DFT results

monoanion [SbCl4(H2O)]⁻ in water solution, distorted square pyramidal, singlet / ωB97M-V/SMD//B3LYP-D4 with no outer waters / lowest Wiberg bond order from Sb to Cl: 0.47 / highest Wiberg bond order from Sb to Cl: 0.75 / Wiberg bond order from Sb to water: 0.12